Task: estimate the r2SCAN+rVV10 result for polar orthorhombic (Pca21) ZrO2 with Bi on 6.25% of the cation sites and compensating vacancies on 1.56% of the O sites (stress-free, one quasi-random Zr30Bi2O63 cell).
Answer: mean static permittivity (at fixed strain) 26.0, static permittivity along the long axis a (at fixed strain) 22.3, static permittivity along b (at fixed strain) 27.2 and static permittivity along the polar axis c (at fixed strain) 28.5

Task: estimate the r2SCAN result for interstitial O in amorphous In-Ga oxide (In:Ga = 2:1) (at a site where it rests at charge 0 as a peroxide ion, with O bonded to Ga at 1.98 Å, In at 2.30 Å, In at 2.32 Å, and O bonded to Ga at 2.13 Å, In at 2.13 Å) (remark: a learned potential made the glass; not checked against measurements, and a related check on crystals missed; one site in one model).
Answer: transition level above valence band (0/-2) 0.70 eV

Task: estimate the r2SCAN result for oxygen vacancy (V_O) close to the interface between amorphous HfO₂ and amorphous InGaZnO₄ (4.0 Å into the amorphous InGaZnO4 from interface 1, at a site bonded to 3 Ga, Fermi level at the VBM of amorphous InGaZnO4, against O2 molecules) (remark: one site in one model; not converged with the cell's size; not checked against measurements).
Answer: formation energy (charge +1) 2.79 eV and formation energy (charge 0) 4.19 eV

Q: What does harmonic transition-state theory on rev-vdW-DF2 give for the reaction MoOCl4* → MoCl4* + O* on Si-terminated tetragonal MoSi2(112) precovered with 12.1 O per nm² (1.24 nm² cell) (remark: this method missed its lab check on clean surfaces' barriers; the surface itself rearranges; an adsorbed state may be short-lived; it may split as it lands; the layer has a lower arrangement that the search missed; the barrier may be too high, as the path starts above the reactants' lowest state; may include a further rebuilding of the surface; may be too fast, as any rise to the separated fragments isn't counted)?
A: The log10 of the forward rate constant in s⁻¹ (200 °C) is -13.2, the log10 of the forward rate constant in s⁻¹ (300 °C) is -8.5 and the log10 of the forward rate constant in s⁻¹ (400 °C) is -5.1.

Task: estimate the TASK on r2SCAN geometries result for zinc-blende SiC (3C, F-43m) with 3.7% Bi substitution on the Si sublattice (1.8×10²¹ dopants/cm³) (periodic array of neutral dopants, at the undoped r2SCAN lattice, no spin-orbit coupling) (remark: not checked against measurements).
Answer: band velocity relative to the undoped band's (corrected for the array's band folding, at the Fermi surface) 0.96, spectral weight kept by the unfolded band (at the Fermi surface) 95 %, share of the band on Bi (at the Fermi surface) 6.7 % and share of the band on the replaced atom before doping (at the Fermi surface) 2.6 %

Task: estimate the ωB97X-D3(BJ) result for the gas-phase silylation SiF4 + Si2H6 → SiH3SiF3 + SiH3F.
Answer: activation entropy at 298 K and 1 bar (from separated reactants, singlet path) -154.8 J/(mol K) and zero-point contribution to the activation enthalpy (from separated reactants, singlet path) 7.3 kJ/mol

Q: What does HSE06 give for a defect pair of Al on the Si site and an interstitial H atom in α-quartz silicon dioxide (charge +1, spin 1/2, about C1 symmetry, nucleus: O with 1 Si at 1.67 Å and 1 Al at 1.76 Å, with the most spin) (remark: HSE06, which gave the structure, may spread the hole too far)?
A: The principal ¹⁷O hyperfine value (smallest in size) is 55.2 MHz, the principal ¹⁷O hyperfine value (middle in size) is 56.0 MHz, the principal ¹⁷O hyperfine value (largest in size) is -224 MHz and the core-polarization part of the isotropic ¹⁷O hyperfine coupling is 78.2 MHz.

Task: estimate the r2SCAN result for an H atom (neighbours Ga at 1.64 Å (which has 3 O), Ga at 1.85 Å (3 O); nearest O at 2.71 and 2.76 Å) at an O vacancy holding two H (charge 0; as two H on metals; the missing O was bonded to 2 Ga and 1 Zn; nearest metals Ga at 1.7 Å, Ga at 1.9 Å, Zn at 3.4 Å, In at 3.9 Å and Ga at 4.1 Å) in a-InGaZnO₄ (low density, 5.24 g/cc) (remark: such values missed their lab check, which had only other elements; a learned potential made the glass).
Answer: quadrupole coupling C_Q of ²H 0.084 MHz and field-gradient asymmetry η 0.10

Task: estimate the a collision-limit estimate on r2SCAN-D4//PBE0-D3(BJ) result for the gas-phase reaction CoCp(C2H4)(CO) → CoCp(CO) + C2H4 (remark: not checked against measurements).
Answer: log10 of an upper bound on the high-pressure rate constant in s⁻¹ (200 °C) 4.3, log10 of an upper bound on the high-pressure rate constant in s⁻¹ (300 °C) 6.9 and log10 of an upper bound on the high-pressure rate constant in s⁻¹ (400 °C) 8.7

Task: estimate the HSE06 on r2SCAN geometries result for an In atom (bonded to 5 O; 2.94 Å from the defect) at interstitial H (charge +1; as a hydroxyl; nearest metals In at 2.5 Å, In at 2.7 Å, Zn at 2.8 Å, In at 2.9 Å and In at 3.0 Å) in non-crystalline In–Ga–Zn oxide with [In]:[Ga]:[Zn] = 5:1:3 (remark: such values missed their lab check, which had only other elements; a learned potential made the glass).
Answer: quadrupole coupling C_Q of ¹¹⁵In -171 MHz

Q: What does B2GP-PLYP-D3(BJ)//ωB97X-D3(BJ) give for the gas-phase ion-pair formation e⁻ + SnCl3(NEtMe) → SnCl3⁻ + NEtMe⁺ (rearranged) + e⁻ (remark: not checked against measurements)?
A: The thermochemical threshold energy at 0 K is 3.59 eV.

Task: estimate the r2SCAN-D4//ωB97X-D3(BJ) result for an intermediate formed when HI oxidatively adds to Mo(CO)₅ in the gas phase to afford MoHI(CO)₅ (singlet, with both the old and the new bonds) (remark: not checked against measurements).
Answer: enthalpy at 298 K relative to the separated reactants -65.0 kJ/mol

Q: What does HSE06 give for Al on Zr's site in monoclinic ZrO2 in P21/c (remark: the host's gap may be too narrow; not checked against measurements)?
A: The transition level above valence band (+1/-1) is 1.33 eV and the transition level below conduction band (+1/-1) is 3.93 eV.

Task: estimate the DD-PBE0 result for substitutional N at the O site in a-InGaZnO with In:Ga:Zn = 2:3:1 (at an O site originally bonded to Ga at 1.86 Å, Ga at 2.06 Å, In at 2.20 Å, In at 2.23 Å) (remark: a learned potential made the glass; not checked against measurements, and a related check on crystals missed; a single hole may be bound too weakly; one site in one model).
Answer: effective correlation energy U -0.53 eV

Q: What does binary-encounter-Bethe (BEB) theory on Hartree-Fock orbitals with an ωB97M-V threshold give for gaseous Cu(O2CH)2 (name: bis(formato)copper) (remark: not checked against measurements; its ionization threshold is unsure; Hartree-Fock's electronic state may differ from DFT's)?
A: The electron-impact ionization rate coefficient (Maxwellian electrons, kT = 2 eV) is 1.1e-16 m³/s, the electron-impact ionization rate coefficient (Maxwellian electrons, kT = 3 eV) is 1.1e-15 m³/s, the electron-impact ionization rate coefficient (Maxwellian electrons, kT = 5 eV) is 8.6e-15 m³/s and the electron-impact ionization rate coefficient (Maxwellian electrons, kT = 10 eV) is 5.5e-14 m³/s.

Q: What does rev-vdW-DF2 give for Si(nPr)(OMe)3 adsorbed on bare Mo(110) (coverage 0.65 per nm², intact) (remark: at best metastable, as a reacted form is lower in r2SCAN+rVV10)?
A: The shortest bond from adsorbate O to surface Mo is 2.31 Å.

Task: estimate the HSE06 on r2SCAN geometries result for a Zn atom (bonded to 4 O; 3.17 Å from the defect) (the lower in coupling of 2 such) at an O vacancy holding two H (charge +2; as one H on metal and a hydroxyl; the missing O was bonded to 3 In and 1 Zn; nearest metals Zn at 1.9 Å, In at 2.2 Å, In at 2.2 Å, In at 2.7 Å and Zn at 3.3 Å) in amorphous ternary oxide containing indium and zinc in a mole ratio of 1 to 1 (remark: such values missed their lab check; a learned potential made the glass; the structure isn't a minimum in HSE06).
Answer: quadrupole coupling C_Q of ⁶⁷Zn -19.3 MHz

Q: What does RPBE ΔSCF on r2SCAN+rVV10 geometries give for a surface Ti atom (bonded to 5 N, and to Si of the adsorbate; 0.1 Å below the adsorbate-free surface's top heavy atom) beside reacted Si(nPr)Cl3 (split into C3H7Cl2Si (on Ti) and Cl (on Ti)) on bare TiN(100) surface (coverage 0.86 per nm²) (remark: its lab check passed, but had no case like this; other products may be lower)?
A: The core-level Ti 2p3/2 binding-energy shift (relative to the substrate's own line) is -0.04 eV.

Q: What does r2SCAN-D4//ωB97X-D3(BJ) give for the gas-phase dissociative ionization e⁻ + V(NEtMe)4 → V(NEtMe)3⁺ (rearranged) + NEtMe + 2 e⁻ (remark: not checked against measurements)?
A: The thermochemical threshold energy at 0 K is 8.32 eV.

Q: What does B3LYP-D4/C-PCM give for the first transition state in the aqueous cleavage of the Ga-O bond of Ga(OH)2(H2O)-OSi(OH)3 (a cluster model of a silicate of Ga) by HCl (3 further explicit waters, etchant at 1 mol/L, its parts already together, a path on which the metal first binds the new group; at this point: Ga-Cl forms)?
A: The Ga-O distance (bond to the leaving group) is 1.821 Å, the magnitude of the imaginary frequency is 76 cm-1, the Ga-Cl distance (forming bond) is 2.949 Å and the angle between the forming bond and the bond to the leaving group is 91 degrees.

Q: What does PBEsol give for the band of the bend of NH bonded to two Si (the lower in wavenumber of 2 such; one mode per cell) at the reacting site before the step N-H* + SiMe2(NMe2)2 → N-SiMe(NMe2)2* + CH4 on β-Si₃N₄(0001) with NH₂ and NH coverages of 6.0 and 6.0 nm⁻² (1.5 nm² cell) (remark: such values missed their lab check in r2SCAN+rVV10; less sure, as it couples to atoms that were held)?
A: The harmonic wavenumber is 838 cm-1.

Q: What does harmonic transition-state theory on rev-vdW-DF2 give for the reaction H2O* + O* → 2 OH* on Co/Si-terminated CoSi(100) (remark: this method missed its lab check on barriers)?
A: The log10 of the backward rate constant in s⁻¹ (300 °C, per site at unit coverages) is 7.9.

Q: What does r2SCAN give for phosphorus atom replacing aluminum at the Σ3 [11̄0](111) symmetric tilt grain boundary in RhAl of CsCl type (one solute atom per 0.61 nm²) (remark: not checked against measurements)?
A: The segregation energy from a substitutional site in bulk RhAl (negative if bound) (most stable site) is -1.44 eV.

Task: estimate the rev-vdW-DF2 result for the CH₃CH₂CH₂CH₂* ⟶ CH₃CH₂CH₂CH* + H* dissociation on the mixed Ru/Si-terminated (110) facet of RuSi (CsCl type) (remark: not checked against measurements).
Answer: reaction energy (each species adsorbed separately) 0.47 eV